{"formula": "Cs₂RbAlCl₆", "sg": "Fm3̄m, #225", "xc": "r²SCAN+rVV10", "heat of formation [eV atom⁻¹]": -2.20}